Q: What does r2SCAN+rVV10//rev-vdW-DF2 give for the reaction Mo(CH2CHCH2)Cp(CO)2* → Mo(CH2CHCH)Cp(CO)2* + H* on Mo(110) precovered with 11.4 H per nm² (supercell area of 1.75 nm²) (remark: the same calculation in rev-vdW-DF2 missed its lab check on clean surfaces' barriers)?
A: The energy of the transition state relative to the gas-phase reactant is -3.43 eV and the energy of the transition state less that on the clean surface, both relative to the gas is 1.41 eV.